First-principles data

wurtzite aluminum monophosphide (P6<sub>3</sub>mc, hexagonal), (10-10) face, 13.5 Å film by DFT (PBEsol) => ionization energy 5.59 eV